Computed values

crystal & symmetry & case & theory & remark & result \\
\hline
HfSnS4 & P3m1 & As substituting for S (site 4 of 4), 25% As & rev-vdW-DF2 & - & theoretical electronic gap between occupied and empty levels 0.000 eV \\
Cd$_{5}$Zn$_{3}$S$_{4}$Se$_{4}$ & Cm & $\mathrm{Ga_{Cd}}$ (site 1 of 5), 20% Ga doping & r2SCAN+D4 & - & theoretical electronic gap between occupied and empty levels 0.000 eV \\
InAl$_{7}$N$_{4}$P$_{4}$ & Cm & $\mathrm{Ge_{Al}}$ (site 7 of 7), 14.3% Ge doping & DFT (r2SCAN) & - & theoretical electronic gap between occupied and empty levels 0.000 eV \\
ZrTiS$_{4}$ & P$\bar{3}$m1 & $\mathrm{As_{S}}$ (next to 3 Ti), 25% As doping, +1% biaxial strain in the (0001) plane & DFT (PBE) & - & theoretical electronic gap between occupied and empty levels 0.000 eV \\
InGa2AlAs4 & R3m & Ru substituting for Ga (site 1 of 4), 1 in 12 & DFT (PBEsol) & doubtful: it relaxed to a cell whose proportions differ from the given one's by over 8% & theoretical electronic gap between occupied and empty levels 0.000 eV \\
graphite (carbon) & P6$_{3}$/mmc & $\mathrm{Ge_{C}}$ (site 1 of 2), 1 out of 36 & GFN1-xTB (tight binding) & doubtful: it relaxed to a cell whose proportions differ from the given one's by over 8% & theoretical electronic gap between occupied and empty levels 0.000 eV \\
SnSiGe$_{2}$ & P$\bar{4}$m2 & $\mathrm{C_{Ge}}$, 1 out of 16 & PBE0 & doubtful: the run may have ended in a false, metastable or unconverged electronic or spin state & theoretical electronic gap between occupied and empty levels 0.000 eV \\
Sn$_{3}$GeSi$_{2}$N$_{8}$ & Pm & neutral $\mathrm{Sn_{Si}}$ (site 1 of 2), periodic cell with 28 atoms & DFT (PBE) & - & theoretical electronic gap between occupied and empty levels 0.994 eV \\
olivine-type Mn$_{2}$SiS$_{4}$ & - & - & DFT (PBE) & not the ground state & theoretical electronic gap between occupied and empty levels 0.116 eV \\
Ge$_{7}$Si$_{5}$ & Cm & $\mathrm{In_{Ge}}$ (site 4 of 7), 1 out of 21 & DFT (LDA) & - & theoretical electronic gap between occupied and empty levels 0.000 eV \\
2H-WSe2 & P63/mmc & neutral W vacancy, 24-atom cell & DFT (LDA) & doubtful: the moment doesn't fit the electron count, so bands are partly filled on this k-mesh & theoretical electronic gap between occupied and empty levels 0.000 eV \\
Bi$_{5}$SbSeTe$_{5}$ & P3m1 & - & HSE03 & - & theoretical electronic gap between occupied and empty levels 0.124 eV \\
HfZrTi$_{2}$O$_{8}$ & Pm & $\mathrm{P_{O}}$ (site 7 of 8), 1 out of 16 & DFT (PBEsol) & - & theoretical electronic gap between occupied and empty levels 0.743 eV \\
In$_{4}$AlP$_{3}$Sb$_{2}$ & Cm & neutral $\mathrm{Al_{In}}$ (site 2 of 4), periodic cell with 30 atoms & hybrid DFT (HSE06) & - & theoretical electronic gap between occupied and empty levels 0.076 eV \\
rhombohedral chromium trichloride & - & $\mathrm{Mn_{Cr}}$, 1 out of 8 & rVV10 & - & theoretical electronic gap between occupied and empty levels 0.000 eV \\
cobalt aluminum oxide (CoAl$_{2}$O$_{4}$) & Fd$\bar{3}$m & - & DFT (PBE) & - & theoretical electronic gap between occupied and empty levels 0.943 eV \\
In$_{7}$GaAsSb$_{7}$ & P1 & $\mathrm{Se_{Sb}}$ (site 2 of 7), 1 out of 14 & DFT (LDA) & - & theoretical electronic gap between occupied and empty levels 0.000 eV \\
Ge$_{2}$STe & Pm & $\mathrm{Sb_{Te}}$, 12.5% Sb doping & DFT (LDA) & - & theoretical electronic gap between occupied and empty levels 0.000 eV \\
In$_{3}$P$_{2}$Sb & I$\bar{4}$m2 & neutral $\mathrm{Vac_{Sb}}$, periodic cell with 30 atoms & DFT (LDA) & - & theoretical electronic gap between occupied and empty levels 0.000 eV \\
Sb$_{2}$SeTe$_{2}$ & R3m & $\mathrm{Si_{Sb}}$ (next to 3 Se and 3 Te), 1 out of 14 & hybrid DFT (HSE06) & - & theoretical electronic gap between occupied and empty levels 0.076 eV; net spin magnetic moment per cell 1 Bohr magnetons; largest on-site spin moment 0.031 Bohr magnetons \\
InGaAl₄Sb₆ & P3m1, #156 & Al_Sb⁰ (site 4 of 6), 36-atom supercell & PW91 & - & theoretical electronic gap between occupied and empty levels 0.000 eV \\
stannite Cu$_{2}$HgSnS$_{4}$ & - & - & DFT (PBE) & - & theoretical electronic gap between occupied and empty levels 0.023 eV \\
RuNiSi2 & Pmn21 & Al substituting for Si (site 2 of 2), 25% Al & WC & - & theoretical electronic gap between occupied and empty levels 0.000 eV \\
SrSn$_{2}$As$_{2}$ & R$\bar{3}$m & neutral $\mathrm{Sn_{i}}$, 35-atom supercell at +1.6% (0001) epitaxial strain & DFT (PBE) & - & theoretical electronic gap between occupied and empty levels 0.078 eV \\